Formula & Space group & System & Theory & Remark & Result \\
\hline
Ge7 Sn1 & Cm, #8 & (001)-plane biaxial strain: -2% & PBEsol & - & lattice constant a 13.29 Å; lattice constant b 4.005 Å; lattice constant c 7.178 Å; density 5.523 g/cm³; mean distance to the nearest neighbour 2.450 Å; shortest distance from Sn to its first shell of neighbours 2.570 Å \\
B8 Cr1 Mn1 & P2/m, #10 & - & LAK & - & net moment 0.08 μB/atom \\
Cd3 Mg1 & P$\bar{6}$m2, #187 & - & PBE & doubtful & mean Fermi velocity 10.45 10⁵ m/s \\
mercury(I) oxide (Hg$_2$O) & Pn$\bar{3}$m, #224 & at 1 GPa & r2SCAN & - & calculated band gap 0.00 eV \\